According to PBE, Zr<sub>5</sub>CN<sub>4</sub> [I4/m, no. 87] has a mean atomic volume of 12.3 Å³ per atom.